Compound & Symmetry & Case & Theory & Remark & Result \\
\hline
bilayer of GaSe-type Ga2SSe (Se-Ga-Ga-S from the bottom) on SnS2 in AbC AccA stacking & - & stacking order: bottom → top, anions: uppercase, in-plane lattices: strained to match & optB86b-vdW & not checked against measurements; sensitive to the choice of valence shells & interlayer distance between facing atomic planes 3.088 Å \\
non-crystalline Y₂Si₂O₇ & - & reaction Si-O + NH3 → Si-NH2 + H-O of one molecule with one Si-O bond, lowest located in a site search for this bond type & rev-vdW-DF2 on r²SCAN+rVV10 geometries & the same calculation in r2SCAN+rVV10 missed its lab check on reaction energies; a learned potential made the glass; the search is unsure in glasses with a metal & product-state energy with the free molecule plus empty glass as the zero of energy (negative = more stable) 0.16 eV \\
gaseous MoF5(NiPr2) & - & name: (diisopropylamido)pentafluoromolybdenum & ωB97M-V//ωB97X-D3(BJ) & not checked against measurements; the ion is at best metastable & adiabatic ionization potential 9.05 eV \\
the reaction Hf(NH)F2* → HfNF2* + H* on Hf/N-terminated HfN(100) & - & - & RPBE//rev-vdW-DF2 & the barrier may be too low, as DFT didn't follow the whole path & activation barrier relative to the adsorbed reactant 1.31 eV \\
zinc-blende GaP & - & substitutional As impurity at the Ga site (As_Ga), charge -1, spin 1/2, about C3v symmetry, nucleus: Ga with 4 P at 2.35 to 2.37 Å, 3.14 Å from the atom with the most spin, mean of 3 alike & HSE06 & the isotropic part lacks core polarization & principal value of A(⁶⁹Ga) closest to zero -21.5 MHz; ⁶⁹Ga principal hyperfine coupling constant (second largest in magnitude) -24.5 MHz; ⁶⁹Ga A-tensor eigenvalue of largest magnitude -28.3 MHz \\
one sulfur atom introduced into the amorphous Ti₃₅Al₁₅N₅₀ structure & - & single configuration, highest saddle point along the easiest infinite (percolating) pathway, N/Ti/Ti/Ti neighbours at 1.69/2.28/2.31/2.40 Å, no zero-point correction & PBEsol on rescaled r²SCAN geometries & not checked against measurements; an unconverged hop may be higher; for H in metallic glasses such barriers are mostly above the measured ones; a learned potential made the glass & permeation activation energy E_P per atom relative to S₂ gas in its triplet state 2.35 eV \\
HF at Al-terminated TiAl(110) (γ phase) precovered by 21.2 F per nm² & - & in-plane cell area 1.37 nm² & rev-vdW-DF2 & the surface itself rearranges; an adsorbed state may be short-lived; the layer has a lower arrangement that the search missed; may include a further rebuilding of the surface; the layer is metastable & adsorbate net charge from Bader charge analysis -0.03 e; adsorbate-induced work function change -0.25 eV; highest harmonic wavenumber of the adsorbate 3439 cm-1 \\
monoclinic HfO₂ & P2₁/c, No. 14 & substitutional Al impurity at the Hf site adjacent to a Cu interstitial defect (Al_Hf–Cuᵢ), charge +3, spin 1/2, about C1 symmetry, nucleus: Al with 6 O at 1.85 to 2.18 Å and 1 Cu at 2.53 Å, part of the defect, 2.96 Å from the atom with the most spin & r²SCAN on HSE06 geometries & - & aluminum-27 nuclear quadrupole coupling eQV_zz/h 5.13 MHz; local spin population from Voronoi analysis -0.002 electrons \\
SiO₂(101) (α-cristobalite, 4.9 single silanols/nm²) & - & band of the antisymmetric C-H stretch of CH3 bonded to O (4 modes per cell) at the reacting site after the step O-Hf(OMe)3* + H2O → O-Hf(OH)(OMe)2* + MeOH (earlier: Hf(OMe)4 monomer binds at O-H and loses OMe as MeOH), in-plane cell area of 1.6 nm² & r²SCAN+rVV10 & not checked against measurements; the product may have lower forms & IR intensity per cell with the field normal to the surface 28 km/mol \\
excess Mg atom in non-crystalline Ru₇₂B₂₈ & - & optimized from starting points in the largest free-volume pockets, avg. over sites & RPBE on r²SCAN geometries & not checked against measurements; a learned potential made the glass & solution energy with respect to elemental bulk Mg 0.73 eV \\
cleavage of the Hf–O bond by HF in water for the HfF₃-OHf(OH)₃ cluster model of HfO₂ & - & 3 additional explicit water molecules, 1 M etchant, pathway in which the metal first binds the incoming group & LC-ωPBE-D3(BJ)/SMD//B3LYP-D4 & this method missed its lab check; the change with temperature is unreliable; the metal has fewer neighbors than in many solids, so may react far more easily than its film; the metal may hold too few waters; ωB97M-V's barriers on metals are below measured ones; forms with a further bridge, which can be much lower, were left out & log₁₀(k_TST/s⁻¹) per bond (80 °C, [etchant] = 1 M) 3.1 \\
amorphous In-Ga oxide (In:Ga = 1:1) & - & O atom (bonded to 2 In and 1 Ga; 2.83 Å from the defect) at an O vacancy with one H 2.6 Å away (charge -1; as H on metal; the missing O was bonded to 2 In and 1 Ga; the metals nearest to the vacant site are Ga at 1.6 Å, In at 1.9 Å, In at 2.0 Å, Ga at 3.6 Å and In at 3.7 Å) & r2SCAN & such values missed their lab check; a learned potential made the glass; metals trap two of the electrons, and in HSE06 such forms are almost never as stable as charge +1 & oxygen-17 quadrupolar coupling C_Q 5.11 MHz; quadrupolar asymmetry parameter η_Q 0.24 \\